DFT results

formula, space group, functional, "near-Fermi-level density of states (DOS, window half-width ≈ 0.4 eV) [states/eV per atom]"
orthorhombic Au₇CuIn₂Sb₂, "Fmmm, #69", DFT-r2SCAN, 0.378